clean m-HfO2(001), F atom (bonded to 2 Hf of the surface) of reacted WF6 (split into F5OW (with O from the slab, on Hf) and F (on Hf)), adsorbed at a surface density of 0.95 × 10¹⁴ per cm²
functional: r2SCAN ΔSCF on r2SCAN+rVV10 geometries
remark: not checked against measurements; the surface is metastable, as it has a lower form; other products may be lower
ΔEB(F 1s) relative to W-bonded F in WF6 gas: -2.43 eV
F 1s XPS shift due to initial-state effects, relative to W-bound F in WF6 vapor: -1.28 eV
final-state effect on the F 1s core-electron binding energy shift from F bonded to W in gaseous WF6: -1.15 eV

hydroxylated wurtzite ZnO(0001), with 5.6 bridging OH per nm², surface O atom (bonded to Zn, and to Si of the adsorbate; 0.1 Å above the adsorbate-free surface's top heavy atom) beside the adsorbed product of the step O-H* + SiMe3(NMe2) → O-SiMe3* + HNMe2, coverage 0.92 per nm²
functional: r2SCAN ΔSCF on r2SCAN+rVV10 geometries
remark: its lab check passed, but had no case like this; the slab has an unscreened polarization field; the slab's own field lowers the top's lines by roughly 0.2 eV against the substrate's; the product may have lower forms
BE(O 1s) relative to E_vac of the surface prior to adsorption (single-line experimental calibration): 533.70 eV
oxygen 1s core-electron binding energy shift (ΔCEBE) from the same level in the substrate: 0.43 eV
O 1s CLS in the initial-state approximation, relative to the substrate peak: -0.10 eV

a-InGaZnO4 (low density, 5.24 g/cc), Ga atom (bonded to 4 O; 3.73 Å from the defect) at interstitial H (charge +1; as a hydroxyl; nearest metals Zn at 2.5 Å, In at 2.7 Å, Ga at 3.2 Å, Ga at 3.4 Å and Zn at 3.5 Å)
functional: HSE06 on r2SCAN geometries
remark: such values missed their lab check; a learned potential made the glass
⁷¹Ga NMR quadrupolar coupling parameter C_Q: -13.4 MHz

gaseous TaCl2I, name: dichloroiodotantalum
functional: ωB97X-D3(BJ)
remark: a ground state's spin is unsure
ZPE correction: 0.076 eV